WC gives K$_2$RbFrBr$_2$Cl$_2$ (P2/m) (remark: doubtful: it includes the strain energy of another functional's geometry) an energy relative to the composition-weighted average of FrRbK$_2$Cl$_4$ and FrRbK$_2$Br$_4$ in their P2/m forms of 4.769 meV/atom.

LAK predicts that FrRbK2BrCl3 (Pm) (remark: doubtful: it includes the strain energy of another functional's geometry) has an energy relative to the composition-weighted average of FrRbK$_2$Cl$_4$ and FrRbK$_2$Br$_4$ in their P2/m forms of 1.425 meV/atom.